First-principles data

1. (1 1 0) YPtGa4 surface [Cmcm], 12.2 Å film: r²SCAN+SOC (remark: doubtful: it includes the strain energy of another functional's geometry) surface energy γ 1.2 J m-2
2. (1 0 1) MoCo3Al2 surface [P4/mmm], 13.1 Å film: BLYP (remark: doubtful: it includes the strain energy of another functional's geometry) surface energy γ 2.2 J m-2
3. (1 0 0) Sc2Zn surface [I4/mmm], 6.5 Å film: DFT-PBEsol surface energy γ 1.4 J m-2
4. (10-10) Y2Pt4InAl surface [P-3m1], 11.5 Å film: r²SCAN+SOC (remark: doubtful: it includes the strain energy of another functional's geometry) surface energy γ 1.8 J m-2
5. (1 0 0) HfFeNiSi2 surface [I-4m2], 7.4 Å film: hybrid DFT (HSE06) (remark: doubtful: it includes the strain energy of another functional's geometry) surface energy γ 2.0 J m-2
6. (1 1 0) TiRuFeGe surface [F-43m], 6.2 Å film: DFT (r2SCAN) (remark: doubtful) surface energy γ 2.2 J m-2
7. Rh3Si [I4/mcm], (101) surface, 6.5 Å film: r²SCAN+SOC surface energy γ 2.1 J m-2
8. (1 1 0) In2TeS surface [Pmn21], 15.6 Å film: AM05 (remark: doubtful: it includes the strain energy of another functional's geometry) surface energy γ 0.2 J m-2
9. (0 1 0) Fe3Ni4 surface [Immm], 8.8 Å film: DFT (r2SCAN) surface energy γ 2.6 J m-2
10. BaCaSn [Pnma], (010) surface, 7.9 Å film: HISS (remark: doubtful: it includes the strain energy of another functional's geometry) surface energy γ 0.7 J m-2
11. Sc2Te3 [Immm], (010) surface, 17.3 Å film: DFT-PBEsol surface energy γ 0.3 J m-2
12. (1 0 0) WCrB surface [Immm], 7.6 Å film: DFT (r2SCAN) surface energy γ 4.2 J m-2
13. (10-10) CaPd2Sn surface [P63/mmc], 11.8 Å film: DFT (r2SCAN) surface energy γ 1.2 J m-2
14. (0001) MgCoO3 surface [R-3], 13.5 Å film: optPBE-vdW (remark: doubtful: it includes the strain energy of another functional's geometry) surface energy γ 1.2 J m-2
15. (1 0 1) MoPt3Cu2 surface [P4/mmm], 8.0 Å film: hybrid DFT (HSE06) (remark: doubtful: it includes the strain energy of another functional's geometry) surface energy γ 2.2 J m-2
16. RuRh2 [I4/mmm], (001) surface, 5.7 Å film: DFT-PBEsol surface energy γ 2.7 J m-2